{"compound": "orthorhombic Ti3SiO", "space_group": "#63", "system": "(110) face, thickness t = 6.0 Å", "method": "PBEsol", "calculated band gap [eV]": 0.00}
{"compound": "triclinic intermetallic TaV5Nb", "space_group": "#2", "method": "r2SCAN", "calculated band gap [eV]": 0.00}
{"compound": "KInO2", "space_group": "P63/mmc", "system": "(11-20) surface, 8.3 Å film", "method": "HISS", "calculated band gap [eV]": 3.83}
{"compound": "rhombohedral cesium calcium iodide (CsCaI3)", "space_group": "#167", "method": "PBEsol+D3", "calculated band gap [eV]": 3.85}
{"compound": "rock-salt americium phosphide", "method": "r2SCAN", "calculated band gap [eV]": 0.00}
{"compound": "monoclinic strontium lead zirconium selenide (Sr3PbZr4Se12)", "space_group": "#6", "method": "HSE06", "calculated band gap [eV]": 1.05}
{"compound": "rhombohedral RbSbTe2", "space_group": "#160", "method": "HISS", "calculated band gap [eV]": 1.25}
{"compound": "monoclinic intermetallic LaAg5Zn7", "space_group": "#5", "system": "(100) face, thickness t = 9.1 Å", "method": "PBEsol", "calculated band gap [eV]": 0.00}
{"compound": "SiSbSe3", "space_group": "R-3", "method": "TASK", "calculated band gap [eV]": 1.28}
{"compound": "tetragonal LaIr2B2C", "space_group": "#139", "method": "vdW-DF-cx", "calculated band gap [eV]": 0.00}
{"compound": "Na2MgCoF6", "space_group": "R3", "method": "HSE06", "calculated band gap [eV]": 5.20}
{"compound": "Mg3BN3", "space_group": "P4/mmm", "method": "HISS", "calculated band gap [eV]": 1.93}
{"compound": "orthorhombic intermetallic Ba2PtAuAl4", "space_group": "#38", "method": "HSE06", "calculated band gap [eV]": 0.00}
{"compound": "orthorhombic hafnium palladium antimonide (HfPdSb)", "space_group": "#62", "system": "(010) face, thickness t = 6.5 Å", "method": "r2SCAN", "calculated band gap [eV]": 0.00}
{"compound": "tetragonal intermetallic Y4PtIn3", "space_group": "#123", "system": "(110) face, thickness t = 12.5 Å", "method": "vdW-DF3-opt2", "calculated band gap [eV]": 0.00}
{"compound": "tetragonal Sc4GeS3", "space_group": "#139", "system": "(100) face, thickness t = 5.2 Å", "method": "r2SCAN", "calculated band gap [eV]": 0.00}